Simulation summary

At the r²SCAN + SOC level, electron transport in CaS2O3·6H2O (P-1) shows a Seebeck coefficient at 600 K (doping 1e+18 per cm³) of -603 μV/K, a Seebeck coefficient at 600 K (doping 1e+19 per cm³) of -406 μV/K, a Seebeck coefficient at 600 K (doping 1e+20 per cm³) of -221 μV/K and a Seebeck coefficient at 600 K (doping 1e+21 per cm³) of -80 μV/K. According to r²SCAN + SOC, electrons in K2Cu2GeS4 (P2/c) has a Seebeck coefficient at 600 K (doping 1e+18 per cm³) of -523 μV/K, a Seebeck coefficient at 600 K (doping 1e+19 per cm³) of -329 μV/K, a Seebeck coefficient at 600 K (doping 1e+20 per cm³) of -169 μV/K and a Seebeck coefficient at 600 K (doping 1e+21 per cm³) of -87 μV/K. According to r²SCAN + SOC, p-type carriers in AgGeSbO5 (C2/c) (remark: The undoped crystal's own electrons and holes change the coefficient by 10 μV/K or more up to 10¹⁸ per cm³ at 600 K and up to 10²⁰ at 900 K, and the second set's often at heavier doping and lower temperature too. Those values, of which some even have their sign reversed, hang on the gap, and on giving electrons and holes the same relaxation time. r2SCAN usually makes a gap too narrow. HSE06 gives these bands a gap of 2.05 eV; The holes are so heavy that they may hop rather than move in bands, which the calculation assumes) has a Seebeck coefficient at 600 K (doping 1e+18 per cm³) of 694 μV/K, a Seebeck coefficient at 600 K (doping 1e+19 per cm³) of 639 μV/K, a Seebeck coefficient at 600 K (doping 1e+20 per cm³) of 442 μV/K and a Seebeck coefficient at 600 K (doping 1e+21 per cm³) of 247 μV/K. At the r²SCAN + SOC level, electrons in CsCu2Br3 (Cmcm) shows a Seebeck coefficient at 600 K (doping 1e+18 per cm³) of -450 μV/K, a Seebeck coefficient at 600 K (doping 1e+19 per cm³) of -257 μV/K and a Seebeck coefficient at 600 K (doping 1e+20 per cm³) of -97 μV/K. At the r²SCAN + SOC level, electrons in CsSb2S4 (P-1) shows a Seebeck coefficient at 600 K (doping 1e+18 per cm³) of -570 μV/K, a Seebeck coefficient at 600 K (doping 1e+19 per cm³) of -373 μV/K, a Seebeck coefficient at 600 K (doping 1e+20 per cm³) of -184 μV/K and a Seebeck coefficient at 600 K (doping 1e+21 per cm³) of -42 μV/K. According to HSE06 + SOC, p-type carriers in berndtite (SnS2) (P-3m1) has a Seebeck coefficient at 600 K (doping 1e+18 per cm³) of 812 μV/K, a Seebeck coefficient at 600 K (doping 1e+19 per cm³) of 614 μV/K, a Seebeck coefficient at 600 K (doping 1e+20 per cm³) of 416 μV/K and a Seebeck coefficient at 600 K (doping 1e+21 per cm³) of 226 μV/K. According to r²SCAN + SOC, electron transport in SrSn3Se4 (Pm) (remark: The undoped crystal's own electrons and holes change the coefficient by 10 μV/K or more up to 10¹⁸ per cm³ at 900 K, and the second set's often at heavier doping and lower temperature too. Those values hang on the gap, and on giving electrons and holes the same relaxation time. r2SCAN usually makes a gap too narrow. HSE06 gives these bands a gap of 0.83 eV) has a Seebeck coefficient at 600 K (doping 1e+18 per cm³) of -554 μV/K, a Seebeck coefficient at 600 K (doping 1e+19 per cm³) of -361 μV/K, a Seebeck coefficient at 600 K (doping 1e+20 per cm³) of -181 μV/K and a Seebeck coefficient at 600 K (doping 1e+21 per cm³) of -64 μV/K. According to r²SCAN + SOC, electron transport in Ba3SiO5 (I4/mcm) has a Seebeck coefficient at 600 K (doping 1e+18 per cm³) of -735 μV/K, a Seebeck coefficient at 600 K (doping 1e+19 per cm³) of -537 μV/K, a Seebeck coefficient at 600 K (doping 1e+20 per cm³) of -339 μV/K and a Seebeck coefficient at 600 K (doping 1e+21 per cm³) of -141 μV/K. At the HSE06 + SOC level, holes in Sr5Ta4O15 (P-3m1) shows a Seebeck coefficient at 600 K (doping 1e+18 per cm³) of 658 μV/K, a Seebeck coefficient at 600 K (doping 1e+19 per cm³) of 460 μV/K, a Seebeck coefficient at 600 K (doping 1e+20 per cm³) of 266 μV/K and a Seebeck coefficient at 600 K (doping 1e+21 per cm³) of 110 μV/K. According to HSE06 + SOC, electron transport in ZnHfF6 (Fm-3m) has a Seebeck coefficient at 600 K (doping 1e+18 per cm³) of -513 μV/K, a Seebeck coefficient at 600 K (doping 1e+19 per cm³) of -316 μV/K and a Seebeck coefficient at 600 K (doping 1e+20 per cm³) of -136 μV/K. At the HSE06 + SOC level, p-type carriers in Sr2Zn2As3 (C2/m) shows a Seebeck coefficient at 600 K (doping 1e+18 per cm³) of 534 μV/K, a Seebeck coefficient at 600 K (doping 1e+19 per cm³) of 352 μV/K, a Seebeck coefficient at 600 K (doping 1e+20 per cm³) of 157 μV/K and a Seebeck coefficient at 600 K (doping 1e+21 per cm³) of 16 μV/K. According to HSE06 + SOC, p-type carriers in Ba(PF6)F (P-1) has a Seebeck coefficient at 600 K (doping 1e+18 per cm³) of 742 μV/K, a Seebeck coefficient at 600 K (doping 1e+19 per cm³) of 543 μV/K, a Seebeck coefficient at 600 K (doping 1e+20 per cm³) of 344 μV/K and a Seebeck coefficient at 600 K (doping 1e+21 per cm³) of 133 μV/K. According to HSE06 + SOC, electron transport in ordered Ba0.75Sr0.25S (Cmmm) has a Seebeck coefficient at 600 K (doping 1e+18 per cm³) of -590 μV/K, a Seebeck coefficient at 600 K (doping 1e+19 per cm³) of -392 μV/K, a Seebeck coefficient at 600 K (doping 1e+20 per cm³) of -203 μV/K and a Seebeck coefficient at 600 K (doping 1e+21 per cm³) of -64 μV/K. At the HSE06 + SOC level, electrons in Cu2ZnSiTe2S2 (C2) shows a Seebeck coefficient at 600 K (doping 1e+18 per cm³) of -479 μV/K, a Seebeck coefficient at 600 K (doping 1e+19 per cm³) of -292 μV/K, a Seebeck coefficient at 600 K (doping 1e+20 per cm³) of -142 μV/K and a Seebeck coefficient at 600 K (doping 1e+21 per cm³) of -62 μV/K. At the HSE06 + SOC level, electron transport in AgSnSbS4 (Imma) shows a Seebeck coefficient at 600 K (doping 1e+18 per cm³) of -287 μV/K, a Seebeck coefficient at 600 K (doping 1e+19 per cm³) of -252 μV/K and a Seebeck coefficient at 600 K (doping 1e+20 per cm³) of -113 μV/K. According to r²SCAN + SOC, electron transport in ZnGeN2 (I-42d) has a Seebeck coefficient at 600 K (doping 1e+18 per cm³) of -373 μV/K, a Seebeck coefficient at 600 K (doping 1e+19 per cm³) of -186 μV/K and a Seebeck coefficient at 600 K (doping 1e+20 per cm³) of -59 μV/K.